With TASK, we obtain for H interstitial in the interfacial region of amorphous SiO2 on the (-201) surface of β-Ga2O3 (on the a-SiO2 side, 5.9 Å from interface 2, bonds: 1 O at charge +1, 1 Si at charge -1) (remark: one site in one model; shallow levels aren't counted; includes a wider rearrangement of the stack; its depth differs with its charge) a stable charge state at EF = VBM of β-Ga2O3 of 1 e and a preferred charge state for Fermi level at CBM (β-Ga2O3) of -1 e.